Computed values

gaseous Mo(CO)(NO)⁻, singlet, anion of: carbonyl(nitrosyl)molybdenum by r2SCAN-D4//ωB97X-D3(BJ) => electronic energy difference E(quintet) − E(singlet) 0.20 eV
gaseous RuCl4, name: ruthenium tetrachloride by PBE0-D3(BJ)//ωB97X-D3(BJ) (remark: a ground state's spin is unsure) => electronic energy difference E(quintet) − E(singlet) 0.08 eV, ΔE(singlet → triplet) excluding zero-point energy 0.22 eV
gaseous RuOI⁺, singlet, cation of: iodooxoruthenium by ωB97M-V//ωB97X-D3(BJ) (remark: a ground state's spin is unsure; spin-contaminated) => electronic energy difference E(quintet) − E(singlet) 0.22 eV
gaseous OsI4, name: osmium tetraiodide by B2GP-PLYP-D3(BJ)//ωB97X-D3(BJ) => electronic energy difference E(quintet) − E(singlet) 0.48 eV, ΔE(singlet → triplet) excluding zero-point energy 0.42 eV
gaseous FeCl2(CO)4, name: tetracarbonyldichloroiron by ωB97M-V//ωB97X-D3(BJ) => electronic energy difference E(quintet) − E(singlet) 0.47 eV
gaseous FeBr2(CO)4, name: dibromotetracarbonyliron by ωB97M-V//ωB97X-D3(BJ) => electronic energy difference E(quintet) − E(singlet) 0.68 eV